## ScNi5Al7 (Imm2, orthorhombic)
PBE results
formation energy: -0.59 eV per atom